Simulation summary

r2SCAN run on CdSe (P63mc), wurtzite structure, in tension along [10-10], other stresses relaxed finished: transverse strain perpendicular to the loading direction and to [-12-10] at 1% tensile strain = -0.2 %, transverse strain perpendicular to the loading direction and to [-12-10] at 2.5% tensile strain = -0.6 %, transverse strain perpendicular to the loading direction and to [-12-10] at 5% tensile strain = -1.4 %, transverse strain perpendicular to the loading direction and to [-12-10] at 7.5% tensile strain = -2.2 %, transverse strain perpendicular to the loading direction and to [-12-10] at 10% tensile strain = -3.1 %, transverse strain perpendicular to the loading direction and to [-12-10] at 12.5% tensile strain = -4.1 %
r2SCAN run on cubic platinum dialuminide (PtAl2) (#225), fluorite-type structure, under a constant hydrostatic pressure of 8 GPa, in tension along [111], other stresses relaxed, stress and strain counted from the hydrostatic state finished: transverse strain perpendicular to the loading direction and to [1-10] at 1% tensile strain = -0.4 %, transverse strain perpendicular to the loading direction and to [1-10] at 2.5% tensile strain = -0.9 %, transverse strain perpendicular to the loading direction and to [1-10] at 5% tensile strain = -1.8 %, transverse strain perpendicular to the loading direction and to [1-10] at 7.5% tensile strain = -2.7 %
r2SCAN run on cubic nickel disilicide (NiSi2) (#225), fluorite-type structure, in tension along [110], other stresses relaxed finished: transverse strain perpendicular to the loading direction and to [001] at 1% tensile strain = 0.1 %, transverse strain perpendicular to the loading direction and to [001] at 2.5% tensile strain = 0.3 %, transverse strain perpendicular to the loading direction and to [001] at 5% tensile strain = 0.1 %, transverse strain perpendicular to the loading direction and to [001] at 7.5% tensile strain = -0.2 %, transverse strain perpendicular to the loading direction and to [001] at 10% tensile strain = -0.6 %, transverse strain perpendicular to the loading direction and to [001] at 12.5% tensile strain = -0.9 %
r2SCAN run on Mo (Im-3m), ordered alloy with Zr on 1 of 16 Mo sites, neutral Mo15Zr cell of symmetry Pm-3m, in tension along [100], other stresses relaxed finished: transverse strain along [010] at 1% tensile strain = -0.3 %, transverse strain along [010] at 2.5% tensile strain = -0.6 %, transverse strain along [010] at 5% tensile strain = -1.2 %, transverse strain along [010] at 7.5% tensile strain = -1.8 %, transverse strain along [010] at 10% tensile strain = -2.5 %, transverse strain along [010] at 11.2% tensile strain = -2.8 %
r2SCAN run on ruthenium (Ru) (#194), ordered alloy with phosphorus at a site fraction x = 1/16 on the ruthenium sublattice, neutral Ru15P cell of symmetry Pm, in tension along [0001], other stresses relaxed (remark: run without spin, though a magnetic state lies lower at the highest stress; the cell distorts with no load, and only one orientation of that was followed) finished: transverse strain along [2-1-10] at 10.6% tensile strain = -1.9 %, transverse strain along [2-1-10] at 11.2% tensile strain = -2.1 %, transverse strain along [2-1-10] at 12.5% tensile strain = -2.4 %
r2SCAN run on hexagonal tungsten carbide (WC) (#187), WC-type structure, under a constant hydrostatic pressure of 4 GPa, in tension along [0001], other stresses relaxed, stress and strain counted from the hydrostatic state finished: transverse strain perpendicular to the loading direction and to [2-1-10] at 1% tensile strain = -0.2 %, transverse strain perpendicular to the loading direction and to [2-1-10] at 2.5% tensile strain = -0.4 %, transverse strain perpendicular to the loading direction and to [2-1-10] at 5% tensile strain = -0.8 %, transverse strain perpendicular to the loading direction and to [2-1-10] at 7.5% tensile strain = -1.2 %, transverse strain perpendicular to the loading direction and to [2-1-10] at 10% tensile strain = -1.6 %, transverse strain perpendicular to the loading direction and to [2-1-10] at 12.5% tensile strain = -1.9 %
r2SCAN run on cubic zirconium nitride (ZrN) (#225), in tension along [210], other stresses relaxed finished: transverse strain perpendicular to the loading direction and to [001] at 15% tensile strain = -3.9 %, transverse strain perpendicular to the loading direction and to [001] at 17.5% tensile strain = -4.3 %, transverse strain perpendicular to the loading direction and to [001] at 20% tensile strain = -4.7 %
r2SCAN run on cubic indium arsenide (InAs) (#216), under a constant hydrostatic pressure of 8 GPa, in tension along [111], other stresses relaxed, stress and strain counted from the hydrostatic state finished: transverse strain along [1-10] at 30% tensile strain = -8.3 %
r2SCAN+rVV10 run on hexagonal tungsten diselenide (WSe2) (#194), 2H polytype, in tension along [10-10], other stresses relaxed finished: transverse strain perpendicular to the loading direction and to [-12-10] at 15% tensile strain = -2.8 %, transverse strain perpendicular to the loading direction and to [-12-10] at 17.5% tensile strain = -3.2 %, transverse strain perpendicular to the loading direction and to [-12-10] at 20% tensile strain = -3.5 %, transverse strain perpendicular to the loading direction and to [-12-10] at 22.5% tensile strain = -3.9 %, transverse strain perpendicular to the loading direction and to [-12-10] at 25% tensile strain = -4.4 %, transverse strain perpendicular to the loading direction and to [-12-10] at 27.5% tensile strain = -4.7 %
r2SCAN run on cubic scandium trialuminide (Al3Sc) (#221), L12 structure, in tension along [210], other stresses relaxed finished: transverse strain along [001] at 15% tensile strain = -4.2 %, transverse strain along [001] at 17.5% tensile strain = -5.3 %, transverse strain along [001] at 18.8% tensile strain = -5.9 %, transverse strain along [001] at 20% tensile strain = -7.3 %
r2SCAN run on hexagonal Ti2AlN (#194), MAX-phase structure, in tension along [2-1-10], other stresses relaxed finished: transverse strain perpendicular to the loading direction and to [0001] at 1% tensile strain = -0.1 %, transverse strain perpendicular to the loading direction and to [0001] at 2.5% tensile strain = -0.4 %, transverse strain perpendicular to the loading direction and to [0001] at 5% tensile strain = -0.7 %, transverse strain perpendicular to the loading direction and to [0001] at 7.5% tensile strain = -1.1 %, transverse strain perpendicular to the loading direction and to [0001] at 10% tensile strain = -1.4 %, transverse strain perpendicular to the loading direction and to [0001] at 12.5% tensile strain = -1.6 %
r2SCAN run on germanium (Ge) (#227), ordered alloy with silicon at a site fraction x = 1/32 on the germanium sublattice, neutral Ge31Si cell of symmetry I-43m, in tension along [111], other stresses relaxed finished: transverse strain perpendicular to the loading direction and to [1-10] at 1% tensile strain = -0.1 %, transverse strain perpendicular to the loading direction and to [1-10] at 2.5% tensile strain = -0.4 %, transverse strain perpendicular to the loading direction and to [1-10] at 5% tensile strain = -0.6 %, transverse strain perpendicular to the loading direction and to [1-10] at 7.5% tensile strain = -0.8 %, transverse strain perpendicular to the loading direction and to [1-10] at 10% tensile strain = -1.0 %, transverse strain perpendicular to the loading direction and to [1-10] at 12.5% tensile strain = -1.1 %